Calculated properties

Q: What does PBEsol give for CoW in #221 (remark: not the ground state)?
A: The cell volume per atom is 13.1 Å^3/atom.

Measurements on V3Ge (Pm-3n) find a band gap of 0 eV (A15, a metal, no gap).
Task: estimate the r2SCAN result for A15 V3Ge in #223.
Answer: theoretical band gap 0.00 eV

Q: What does PBEsol give for MnFe4 in #12 ((001) biaxial strain, ε = +3.6%)?
A: The magnetization M is 1.91 μB/atom.

Q: What does evGW@r2SCAN give for BaCaTi2O6 in Pmm2 (-1.2% biaxial strain in the (100) plane)?
A: The theoretical band gap is 4.78 eV.

Task: estimate the r2SCAN-L result for Hf5TaSiC3 in #156 (remark: doubtful: it includes the strain energy of another functional's geometry).
Answer: E_f -0.55 eV per atom

Task: estimate the r2SCAN result for ZrAgSb in #62.
Answer: theoretical band gap 0.00 eV

Task: estimate the r2SCAN result for TaAg5 in P-62m (remark: doubtful).
Answer: average distance from each atom to its closest neighbor 2.829 Å

Task: estimate the mBJ result for Ag2HgSiOTe3 in #8.
Answer: m_h* (harmonic average over directions) 0.538 m0

Q: What does SOGGA11 give for V7Ge in #139?
A: The average DOS within approximately ±0.2 eV of the Fermi level is 1.373 states/eV per atom.

Q: What does vdW-DF-cx give for antiperovskite Sc3InN in #221 ((111) biaxial strain, ε = +1.2%)?
A: The average DOS within approximately ±0.2 eV of the Fermi level is 0.493 states/eV per atom.

Q: What does HSE06 give for Ti2ZnGa3 in Cmmm?
A: The E_f is -0.47 eV per atom.

Q: What does PBEsol give for Hf2NbGe2 in #127 (keeping the Ti2NbGe2 lattice)?
A: The theoretical band gap is 0.00 eV.